DFT results

compound; symmetry; case; functional; strain energy [meV per atom]; average in-plane stress (tensile positive) [GPa]
monoclinic hafnium oxide (HfO2); C2/m; under biaxial strain of +1.6% in the (100) plane, other dimensions fixed; PET-OMAD-S (machine-learned potential); 9.141; 6.176